Simulation summary

When one Sb adatom on free-standing monolayer 1H-MoS2 with one Mo replaced by Nb (adsorption site, 81-atom periodic sheet) is calculated with HSE06+rVV10 on r2SCAN+rVV10 geometries, the highest occupied eigenvalue aligned to the electrostatic vacuum potential on the atom's side is -5.94 eV and the E_LUMO − E_vac (atom side) is -4.47 eV. When one Hf atom on free-standing monolayer 1H-MoS2 with two neighbouring empty S columns (where it lands, in a periodic sheet of 77 atoms) is calculated with r2SCAN+rVV10, the highest occupied eigenvalue aligned to the electrostatic vacuum potential on the atom's side is -5.52 eV and the E_LUMO − E_vac (atom side) is -4.67 eV.